| Crystal | System | Functional | Remark | Result |
|---|---|---|---|---|
| otherwise H-covered Si(001)-2×1, with one Sb atom just under the site | reaction SiH2Cl2(g) → SiH2Cl* + Cl* (dissociative adsorption) at the two atoms of one dimer (bare Si and bare Si), 2.36 nm² cell | r2SCAN+rVV10 | not checked against measurements | adsorption energy before reaction (negative if bound) -0.37 eV; reaction energy (from the separated reactants to the product) -1.48 eV |
| amorphous SiO2 surface with 4.1 OH nm⁻² | etch step (*O)2SiF2 + H2O(g) → (*O)SiF2(OH) + *OH (H2O breaking the Si-O back bond; once the site has reacted with 1 HF), starting geometry around one Si atom: Si-F bonds of 1.57 and 1.58 Å, Si-O bonds of 1.59 and 1.61 Å, in a cell of 1.45 nm² | HSE06-D3(BJ)//r2SCAN+rVV10 | not checked against measurements; one patch of a glass that a learned potential made; one site of one small amorphous model; the surface is metastable, as it has a lower form | adsorption energy before reaction (negative if bound) -0.70 eV; reaction energy (from the separated reactants to the product) -0.11 eV; reaction energy (from the separated reactants to the product, at the best site found) -0.46 eV |
| bare WC(0001), ending in W | etch step CH3F(g) → CH2 (on 3 W) + F (on 1 W) + H (on 3 W) (CH3F breaking its C-F bond), 0.88 nm^2 surface supercell | RPBE//r2SCAN+rVV10 | not checked against measurements | adsorption energy before reaction (negative if bound) 0.12 eV; reaction energy (from the separated reactants to the product) -1.76 eV |
| otherwise H-saturated Si(001)(2×1) | reaction AsH2C(CH3)3(g) → AsHC(CH3)3* + H* (dissociative adsorption; AsHC(CH3)3 goes to the Si atom and H to the Ge atom) at the two atoms of one dimer (bare Si and bare Ge), periodic surface cell, 2.36 nm² | RPBE//r2SCAN+rVV10 | not checked against measurements | adsorption energy before reaction (negative if bound) -0.43 eV; reaction energy (from the separated reactants to the product) -1.15 eV |
| Si(100)-(2×1), with one H on each dimer atom | etch step (*Si)2(*SiH)CF + HF(g) → (*Si)2CHF + *SiHF (HF breaking the C-Si dimer bond; C in place of the reacting Si atom), 1.18 nm² cell | HSE06-D3(BJ)//r2SCAN+rVV10 | not checked against measurements | adsorption energy before reaction (negative if bound) -0.25 eV; reaction energy (from the separated reactants to the product) -2.11 eV |
| α-AlF3(01-12) at its sixfold site | ligand transfer F* + AlCl(CH3)2 → Cl* + AlF(CH3)2, which hands Cl to a top Al atom (originally bonded to 6 F), 1.92 nm² cell | ωB97M-V//r2SCAN+rVV10 | not checked against measurements | adsorption energy before reaction (negative if bound) -2.29 eV; reaction energy (from the separated reactants to the separated products) 0.10 eV; reaction energy (from the separated reactants to the adsorbed products, before desorption) -2.69 eV; desorption energy of the gaseous product 2.79 eV |
| otherwise H-covered Ge(001)-2×1 | reaction SbH3(g) → SbH2* + H* (dissociative adsorption) at the two atoms of one dimer (bare Ge and bare Ge), 2.56 nm² cell | RPBE//r2SCAN+rVV10 | not checked against measurements | adsorption energy before reaction (negative if bound) -0.20 eV; reaction energy (from the separated reactants to the product) -1.34 eV |
| amorphous HfO2 (6.7 F nm⁻²) | ligand transfer F* + Hacac → acac* + HF, which hands acac to a top Hf atom (originally bonded to 5 F and 1 O), 1.19 nm^2 surface supercell | ωB97M-V//r2SCAN+rVV10 | not checked against measurements; one patch of a glass that a learned potential made; the surface is metastable, as it has a lower form | adsorption energy before reaction (negative if bound) -1.63 eV; reaction energy (from the separated reactants to the adsorbed products, before desorption) -0.68 eV; reaction energy (from the separated reactants to the separated products, in the surface's lowest form found) -0.57 eV |
| bare Pd(111) | etch step HF(g) → F (on 3 Pd) + H (on 3 Pd) (HF breaking its H-F bond), 1.05 nm² cell | r2SCAN+rVV10 | not checked against measurements; r2SCAN+rVV10's magnetism here may be an artefact | adsorption energy before reaction (negative if bound) -0.28 eV; reaction energy (from the separated reactants to the product) -0.34 eV |
| a-Al2O3 surface, no adsorbates | ligand transfer O* + CCl4 → O-CCl3* + Cl*, which hands Cl to a top Al atom (originally bonded to 3 O), 1.11 nm^2 surface supercell | rev-vdW-DF2//r2SCAN+rVV10 | not checked against measurements; one patch of a glass that a learned potential made | adsorption energy before reaction (negative if bound) -0.57 eV; reaction energy (from the separated reactants to the product) -2.19 eV |
| H-covered 4H-SiC(000-1) with bilayer steps | reaction CH4(g) + H* → CH3* + H2(g) (exchange with a surface group; the two bonds swap partners) at a surface Si atom at a step's edge, 2.62 nm² cell | RPBE//r2SCAN+rVV10 | not checked against measurements | adsorption energy before reaction (negative if bound) 0.09 eV; reaction energy (from the separated reactants to the separated products) 0.69 eV; reaction energy (from the separated reactants to the adsorbed products, before desorption) 0.70 eV; desorption energy of the gaseous product -0.02 eV |
| amorphous Si3N4 surface with 4.3 F/nm² and 4.3 NH/nm² | etch step (*N)SiF3 + FNO(g) → *N(NO) + SiF4(g) (FNO breaking the last Si-N back bond; once the site has reacted with 2 HF), surface Si with pre-reaction bonds to F of 1.57, 1.58 and 1.58 Å and to N of 1.67 Å, of which the 1.67 Å one breaks, lateral cell area 1.16 nm² | rev-vdW-DF2//r2SCAN+rVV10 | not checked against measurements; one patch of a glass that a learned potential made; one site of one small amorphous model; the surface is metastable, as it has a lower form | adsorption energy before reaction (negative if bound) -0.42 eV |